- H/Mo(110) at a coverage of 21.5 atoms/nm², recoil ejection of Mo from the surface, one trajectory following a 10.13 eV push of Mo directly away from the surface along its normal, 10 Mo-Mo and 4 Mo-H bonds holding it, 1.17 Å beneath the uppermost atom, 0.84 nm² cell at 0 K: r²SCAN molecular dynamics perpendicular kinetic energy E⊥ of Mo at 112.48 fs 1.31 eV, perpendicular kinetic energy E⊥ of Mo at 149.63 fs 0.63 eV, perpendicular kinetic energy E⊥ of Mo at 202.14 fs 0.33 eV